Computed values

1. monoclinic N17O4Zr18 (C2/m): r2SCAN bulk modulus 181 GPa
2. rhombohedral Ca2Ga2Ir5 (R-3m): r2SCAN bulk modulus 178 GPa
3. rhombohedral Al4F25H7Li20 (R3): r2SCAN bulk modulus 52 GPa
4. BiAl(AsO3)(BO3) (P21): r2SCAN bulk modulus 23 GPa
5. Cu2Ir13O30 (Pm): r2SCAN bulk modulus 159 GPa
6. monoclinic Ba2InRh2 (C2/c): r2SCAN bulk modulus 54 GPa
7. LuBi3O6 (P-1): r2SCAN+U bulk modulus 33 GPa
8. tetragonal AlNaS2 (I-42d): r2SCAN bulk modulus 39 GPa
9. orthorhombic CuS6Ta3 (Cmc2_1): r2SCAN bulk modulus 68 GPa
10. Ta13ZnC14 (R-3): r2SCAN bulk modulus 322 GPa
11. monoclinic GeNa2O4Zn (Pc): r2SCAN bulk modulus 78 GPa
12. LaCuSb2 (P4/nmm): r2SCAN+rVV10 bulk modulus 73 GPa
13. rhombohedral Be32NiTe32 (R3m): r2SCAN bulk modulus 59 GPa
14. cubic GePtSi (F-43m): r2SCAN bulk modulus 145 GPa
15. MgBe2S3 (Cc): r2SCAN bulk modulus 82 GPa
16. hexagonal C3Mo2Ta (P6_3/mmc): PBEsol bulk modulus 359 GPa